DFT results

At the PBEsol level, the band of the torsion of CH3 bonded to three Mo (one mode per cell) at the reacting site after the step Pt(MeCp)Me3 → Pt(MeCp)Me2* + Me* on bare Mo(110) (1.1 nm² cell) (remark: such values missed their lab check in r2SCAN+rVV10; other bonds also changed, which the equation doesn't show; the product may have lower forms) shows a harm. freq. of 429 cm^-1.